Within r2SCAN+rVV10, Sr5Bi2Te2 (space group R-3m) is found to have a volume per atom of 40 Å3/atom.
Hg10Zn6BeTcO18 (space group P1) was studied in HSEsol, where its volume per atom equals 16 Å3/atom.
Ni18ZnGa11Al6 (space group P-62m) was studied in r2SCAN, where its volume per atom equals 14 Å3/atom.
Within r2SCAN0, Mg8(IO3)(SO4)7F (space group Cm) is found to have a volume per atom of 11 Å3/atom.
Within r2SCAN, Pb26BeS27 (space group R3m) is found to have a volume per atom of 27 Å3/atom.
SrY2Rh9 (space group R-3m) was studied in r2SCAN, where its volume per atom equals 17 Å3/atom.
BiAsO3 (space group P2_1/c) was studied in r2SCAN, where its volume per atom equals 17 Å3/atom.
Within r2SCAN+U, Tl2Ba5Mn5(SO4)12 (space group P2) is found to have a volume per atom of 14 Å3/atom.